Within LDA, a (100)-oriented YAl$_{3}$O$_{6}$ surface in C2/c, no. 15 (slab thickness = 9.6 Å) (remark: doubtful: it includes the strain energy of another functional's geometry) is found to have a surface energy of 2.17 J/m².
Within PBEsol, a (100)-oriented ZrSe$_{2}$ surface in Pca2$_{1}$, no. 29 (slab thickness = 13.3 Å) is found to have a surface energy of 0.85 J/m².